DFT results

At the r2SCAN level, barytocalcite BaCa(CO₃)₂ shows a magnetic moment of 0.00 μB per atom.
According to r2SCAN+rVV10, Ba₈Ge₈H₃ (Cmm2) has a magnetic moment of 0.00 μB per atom.
According to PBE, CaLu₃O₂N₂ (R3̄m) has a magnetic moment of 0.00 μB per atom.
According to r2SCAN+rVV10, KTlO (C2/m) has a magnetic moment of 0.00 μB per atom.
At the r2SCAN+rVV10 level, Cs₂Ge₂O₃ (I2₁3) shows a magnetic moment of 0.00 μB per atom.
At the r2SCAN+rVV10 level, PbSnTe₂ (R3̄m) shows a magnetic moment of 0.00 μB per atom.
At the r2SCAN level, Ba2ZnGe2OS6 (P-421m) shows a magnetic moment of 0.00 μB per atom.
According to r2SCAN+rVV10, Na3Y8Ir9 (P4/mmm) has a magnetic moment of 0.00 μB per atom.
According to r2SCAN, Ba₂ScRh₃ (R3̄m) has a magnetic moment of 0.00 μB per atom.
According to r2SCAN+rVV10, BaNH (Ibam) has a magnetic moment of 0.00 μB per atom.
According to r2SCAN, SmNi₂Si₂ (I4/mmm) (remark: 4f moments left out) has a magnetic moment of 0.00 μB per atom.
At the rev-vdW-DF2 level, SrCd₂Br₆ (C2/m) shows a magnetic moment of 0.00 μB per atom.